Calculated properties

L21 Au₂ErIn(110) surface, 4.9 Å thick layer
functional: SevenNet-0 (machine-learned potential)
surface formation energy: 0.71 J m⁻²

BiCaIO₂ (space group Cmcm, #63)
functional: r2SCAN+rVV10
directionally averaged hole effective mass (harmonic mean): 1.464 m₀

I₄InNaRb₂ (space group P2/m, #10), zinc-on-indium substitution, 1 in every 4 substituted
functional: DFT (LDA)
theoretical largest spacing between adjacent energy levels near the Fermi level: 1.338 eV
theoretical energy separation between the highest filled and lowest empty states: 0.139 eV

AlGeSc (space group I4/mmm, #139), lead-on-germanium substitution, 1 in every 10 substituted
functional: PET-OMat-S (machine-learned potential)
substitution energy: 1.29 eV

AgCuO₂(010) surface (space group P2₁/c, #14), 6.5 Å thick layer
functional: DFT (PBEsol)
ionization potential (IP): 5.42 eV

Ge₃Mg₂O₈ (space group P6₃mc, #186)
functional: DFT (r2SCAN)
a: 5.749 Å
unit-cell parameter c: 9.318 Å

Al₂CuRu₃(112̄0) surface (space group P3̄m1, #164), 8.4 Å thick layer
functional: WC
WF: 4.70 eV

AgAlS₂ (space group P3m1, #156)
functional: HSE12
theoretical largest spacing between adjacent energy levels near the Fermi level: 3.208 eV
theoretical energy separation between the highest filled and lowest empty states: 3.208 eV
experiment: AgAlS2 (chalcopyrite, I-42d): band gap 3.13 eV

Mg₄SSeTe₂ (space group I4̄, #82)
functional: DFT (LDA)
directionally averaged hole effective mass (harmonic mean): 0.617 m₀

B₆Co₂₁Sn₂ (space group Fm3̄m, #225), copper-on-cobalt substitution (12-fold site), 1 in every 21 substituted
functional: DFT (PBEsol)
substitution energy: 0.00 eV

Br₂FY, neutral yttrium vacancy in a sheet, periodic cell with 36 atoms
functional: HSE12s
total magnetic moment per cell: 1 Bohr magnetons

As₂Te₂TiZr (space group Imm2, #44)
functional: DFT (r2SCAN)
density of states N(E) averaged over approximately EF ± 0.4 eV: 0.209 states/eV per atom

BaSr2Mg3O6 (space group C2)
functional: HSEsol
mean atomic volume: 15.4 Å3/atom

BCo₂ (space group I4/mcm, #140), vanadium-on-cobalt substitution, 25% V-doped
functional: HISS
density of states N(E) averaged over approximately EF ± 0.4 eV: 0.271 states/eV per atom
spin polarization P close to the Fermi level: 5.29 %
total magnetic moment per cell: 5.121 Bohr magnetons
highest spin magnetic moment among all atomic sites: 1.794 Bohr magnetons

GeNiTa(001) surface (space group Pnma, #62), 14.2 Å thick layer
functional: HSEsol
remark: doubtful: it includes the strain energy of another functional's geometry
surface formation energy: 3.04 J m⁻²

Si₄Ta₃Ti (space group Cmc2₁, #36)
functional: PET-OMAD-S (machine-learned potential)
mean atomic volume: 14.9 Å3/atom